DFT results

H atom loss from gaseous PH2(NiPr2) to form PH(NiPr2)
functional: r²SCAN-D4//ωB97X-D3(BJ)
remark: not checked against measurements
bond dissociation energy at 0 K: 2.92 eV

(001)-oriented o-ZrO2 (Pca2_1) between two shorted LaNiO3(001) electrodes terminated by LaO planes, 8 cation planes thick, cubic perovskite LaNiO3 strained to fit the film, abrupt single-domain model, polarization counted from cubic fluorite
functional: spin-polarized r²SCAN+rVV10 on geometries relaxed without spin
remark: the same calculation in r2SCAN+rVV10 missed its lab check; the electrode is strained by up to 5.7%; an electrode reconstructed; includes any change in the interface's bonding
change in the electron barrier on polarization switching (pointing away from the electrode minus toward it): 0.40 eV

second activated complex formed as HF acts with H3O⁺ to break the Hf–O bond of Hf(OH)3-OHf(OH)3 (a cluster mimicking HfO2) in aqueous solution, 3 further explicit waters, etchant at 1 mol/L, its parts already together, a path on which the metal first binds the new group; at this point: Hf-O breaks
functional: B3LYP-D4/C-PCM
Hf-O distance (bond to the leaving group): 2.863 Å
magnitude of the imaginary frequency: 78 cm-1

reaction Pt(CH3)3(Cp)* → Pt(CH2)(CH3)2(Cp)* + H* on Si-terminated PtSi(011) (axes b < a < c) precovered with 3.8 N(CH3)2 per nm², 1.58 nm² cell
functional: optB88-vdW//rev-vdW-DF2
remark: the same calculation in rev-vdW-DF2 missed its lab check on clean surfaces' barriers
activation barrier from the adsorbed reactant: 1.64 eV
energy of the transition state relative to the gas-phase reactant: 0.92 eV

the first transition state in the aqueous cleavage of the Si-O bond of Si(OH)3-OSiH3 (a cluster model of SiO2) by H3PO4, 6 further explicit waters, etchant at 1 mol/L, associative path; at this point: Si-O forms
functional: ωB97M-V/SMD//B3LYP-D4
Si-O Wiberg bond order (bond to the leaving group): 0.64
intrinsic atomic orbital charge on the central Si: 1.89 e
intrinsic atomic orbital charge on the leaving O: -1.03 e
Si-O Wiberg bond order (forming bond): 0.25

w-aluminum nitride, Mn(Al), charge 0, spin 2, about C3v symmetry, nucleus: Al with 4 N at 1.89 to 1.90 Å, 3.06 Å from the atom with the most spin, mean of 3 alike
functional: PBEsol on HSE06 geometries
quadrupole coupling eQVzz/h of ²⁷Al: 1.92 MHz
net spin on the atom (in its Voronoi cell): 0.005 electrons

4H-silicon carbide, H(i)-Be(Si) pair, in its lowest form at each charge
functional: HSE06 hybrid DFT
remark: its two charges lie on unlike sites or axes; not checked against measurements
transition level above valence band (0/-1): 0.32 eV
pressure coefficient of the transition level's height above the valence band (0/-1): -1 meV/GPa
pressure coefficient of the transition level's depth below the conduction band (0/-1): 3 meV/GPa

two-layer MgBr2 in parallel orientation (bottom layer AbC, top layer BcA), sites lettered from the bottom, anions in capitals
functional: optB86b-vdW
remark: not checked against measurements
interlayer shear mode of rigid layers: 14.2 cm-1
interlayer breathing mode of rigid layers: 31.8 cm-1

cadmium sulfide [P63mc], wurtzite structure, in shear on (0001) along [2-1-10], other stresses relaxed
functional: RPBE
remark: the same calculation in r2SCAN missed its lab check
ideal shear strength (first peak of the true stress): 3.10 GPa

aluminum [Fm-3m], vacancy-assisted Sb migration, on Al's site, paired with a vacancy of Al
functional: r2SCAN meta-GGA
remark: this method missed its lab check on differences between solutes
activation energy of diffusion with equilibrium vacancies: 1.17 eV
activation energy of diffusion at a fixed vacancy concentration: 0.44 eV

[TaO(HPO4)(OH)3(H2O)]²⁻ in aqueous solution, distorted octahedral, singlet, ligand bound by 1 phosphoryl O, protonated at phosphoryl O; ligand, in any protonation state: phosphate
functional: ωB97M-V/SMD//B3LYP-D4 with no outer waters
HOMO energy: -9.755 eV
LUMO energy (may be a diffuse state): 0.847 eV
continuum solvation energy: -865.1 kJ/mol
dipole moment (about the center of mass): 16.74 D

theta-alumina, V(O)-V(O) pair, charge -1, spin 1/2, on the O site with 3 Al at a mean 1.83 Å and the O site with 3 Al at a mean 1.79 Å, about C1 symmetry, nucleus: Al with 6 O at 1.84 to 2.04 Å, 5.28 Å from the atom with the most spin
functional: PBEsol on HSE06 geometries
quadrupole coupling eQVzz/h of ²⁷Al: 3.30 MHz
net spin on the atom (in its Voronoi cell): 0.008 electrons